First-principles data

Within PBEsol on HSE06 geometries, C on O's site in wurtzite ZnO [P63mc] (charge 0, spin 1, about C1 symmetry, nucleus: Zn with 3 O at 1.96 to 2.01 Å and 1 C at 2.01 Å, 2.01 Å from the atom with the most spin) is found to have a quadrupole coupling constant of ⁶⁷Zn of 4.73 MHz and a Voronoi spin population of the atom of 0.102 electrons.
An O vacancy paired with a Zn vacancy in InGaZnO₄ [No. 10] (Ga and Zn ordered in rows, charge +1, spin 1/2, on the O site with 2 Ga and 2 Zn at a mean 1.99 Å, about C1 symmetry, nucleus: Zn with 4 O at 1.96 to 2.03 Å, 4.41 Å from the atom with the most spin) was studied in DD-PBE0 on HSE06 geometries, where its quadrupole coupling constant of ⁶⁷Zn equals 8.40 MHz and its Voronoi spin population of the atom equals 0.002 electrons.